First-principles data

TiNbGaC [P6₃mc], neutral Ti_Nb, 32-atom cell, from the pure elements
functional: PET-OMat-S (machine-learned potential)
formation energy: -0.34 eV

AgGeAsO₅ [C2/c], neutral V_Ag, 32-atom cell, from the pure elements
functional: HSE06
remark: doubtful: it includes the strain energy of another functional's geometry
formation energy: 1.49 eV

CaMg₂Co₉ [R3̄m], neutral Mg_Co (site 2 of 3), 36-atom cell, from the pure elements
functional: PET-OMat-S (machine-learned potential)
formation energy: 0.30 eV

NbFePd₁₄ [P4/mmm], neutral V_Pd (site 3 of 5), 32-atom cell, from the pure elements
functional: PBEsol
formation energy: 1.84 eV

CoNi₂CuAl₄ [P4mm], neutral Al_Co, 32-atom cell, from the pure elements
functional: PBEsol
formation energy: 1.89 eV

GeS₂O₈ [C2/m], neutral Liᵢ, 33-atom cell, from the pure elements
functional: LDA
remark: doubtful: it includes the strain energy of another functional's geometry
formation energy: -2.78 eV

MgPt₂Al [I4/mmm], neutral V_Pt, 32-atom cell, from the pure elements
functional: PBEsol
formation energy: 2.15 eV

NaYP2S6 [P-1], neutral S vacancy (site 1 of 6), 40-atom cell, from the pure elements
functional: r2SCAN+rVV10
remark: doubtful: it includes the strain energy of another functional's geometry
formation energy: 1.80 eV

Y₂Co₁₇ [R3̄m], neutral V_Y, 38-atom cell, Co-rich
functional: r2SCAN
formation energy: 3.34 eV

Sc₂Co₂Si [P1̄], neutral V_Si, 30-atom cell, from the pure elements
functional: r2SCAN
formation energy: 3.81 eV

lithium monoarsenide [P2₁/c], neutral Hᵢ, 32-atom cell, Li-rich
functional: optB86b-vdW
remark: doubtful: it includes the strain energy of another functional's geometry
formation energy: 1.13 eV

Cs₄Sb₂O₅ [Cm], neutral V_Cs (site 4 of 4), 44-atom cell, from the pure elements
functional: HSE06
remark: doubtful: it includes the strain energy of another functional's geometry
formation energy: 3.74 eV

Mg₂Cd₃S₄Te [R3m], neutral V_Mg (next to 1 S and 3 Te), 40-atom cell, from the pure elements
functional: r2SCAN+D3(BJ)-ATM
remark: doubtful
formation energy: 3.75 eV

CsLuTe2 [R-3m], neutral Te interstitial, 28-atom cell, from the pure elements
functional: PBEsol
formation energy: 1.60 eV

HgZn2STe2 [P3m1], neutral S-on-Te antisite (next to 3 Hg and 1 Zn), 24-atom cell, from the pure elements
functional: r2SCAN
formation energy: -0.53 eV

MgLaPt4Al2 [R-3m], neutral Pt interstitial, 32-atom cell, from the pure elements
functional: r2SCAN+SOC
formation energy: 0.52 eV

K₃WS₄ [I4̄3m], neutral S_W, 32-atom cell, from the pure elements
functional: SevenNet-0 (machine-learned potential)
formation energy: 3.44 eV

InGa₅P₆ [P4̄m2], neutral In_Ga (site 3 of 3), 24-atom cell, from the pure elements
functional: r2SCAN
formation energy: 0.47 eV

MgScNi₄ [F4̄3m], neutral Sc_Ni, 24-atom cell, from the pure elements
functional: SevenNet-0 (machine-learned potential)
formation energy: 0.71 eV

Ba₂Pd₆SiP [R3̄m], neutral Pᵢ, 30-atom cell, from the pure elements
functional: PBEsol
formation energy: 0.41 eV

FePd₉Sn₂ [P4/mmm], neutral Pd_Sn, 24-atom cell, from the pure elements
functional: r2SCAN
formation energy: 1.76 eV

Ga₄BAs₅ [R3m], neutral V_B, 40-atom cell, from the pure elements
functional: HSE06
remark: doubtful: it includes the strain energy of another functional's geometry
formation energy: 0.95 eV

La₂ScPt₃Si₄ [P4̄m2], neutral Sc_Pt (5-fold site), 30-atom cell, from the pure elements
functional: optB88-vdW
remark: doubtful: it includes the strain energy of another functional's geometry
formation energy: 2.81 eV

Pb₃SnS₄ [Amm2], neutral S_Pb (site 1 of 2), 24-atom cell, from the pure elements
functional: HSE06
remark: doubtful: it includes the strain energy of another functional's geometry
formation energy: 2.89 eV